Calculated properties

1. ilmenite-type lithium metaniobate (space group R-3, No. 148): DFT (PBEsol) relative total energy (P4mm phase taken as zero) -50.32 meV atom⁻¹